PET-OMat-S (machine-learned potential) predicts that In3GaPSb3 [R3m, no. 160] (external pressure of 1.5 GPa) has a lowest optical phonon at the zone centre (negative if imaginary) of 24.31 cm⁻¹.

r2SCAN gives NiRu3Co4 [C222, no. 21] a lowest optical phonon at the zone centre (negative if imaginary) of 108.2 cm⁻¹.

SevenNet-0 (machine-learned potential) predicts that BaEu4Ca [P4/mmm] has a lowest optical phonon at the zone centre (negative if imaginary) of 22.59 cm⁻¹.

rVV10 predicts that MgBi2Te4 [R-3m, no. 166] (shear strain of +2.4% between the [0001] and [1-100] directions) has a lowest optical phonon at the zone centre (negative if imaginary) of 26.84 cm⁻¹.

MACE-MPA-0 (machine-learned potential) gives TiGe [Cmcm, no. 63] (lattice fixed to that of ZrGe) a lowest optical phonon at the zone centre (negative if imaginary) of 88.56 cm⁻¹.

r2SCAN predicts that SrAg2SiSSe3 [P1, no. 1] has a lowest optical phonon at the zone centre (negative if imaginary) of 41.48 cm⁻¹.

HSE06 predicts that TiCuZnCd [Pmmm, no. 47] (lattice fixed to that of TiCuZnAl) (remark: doubtful: it relaxed to a cell whose proportions differ from the given one's by over 8%) has a lowest optical phonon at the zone centre (negative if imaginary) of 90.44 cm⁻¹.

PET-OMAD-S (machine-learned potential) predicts that InBNP [Pmc21] has a lowest optical phonon at the zone centre (negative if imaginary) of 62.13 cm⁻¹.

PET-MAD-S 1.6 (machine-learned potential) predicts that Be2CdSSe2 [Cmc21, no. 36] has a lowest optical phonon at the zone centre (negative if imaginary) of 61.03 cm⁻¹.

LDA gives LiZnCl3 [Cmc21, no. 36] a lowest optical phonon at the zone centre (negative if imaginary) of 50.21 cm⁻¹.

MACE-MPA-0 (machine-learned potential) gives SnGe9 [Cm, no. 8] a lowest optical phonon at the zone centre (negative if imaginary) of 64.49 cm⁻¹.

PBEsol gives Mg3RhGa2 [Immm, no. 71] a lowest optical phonon at the zone centre (negative if imaginary) of 74.77 cm⁻¹.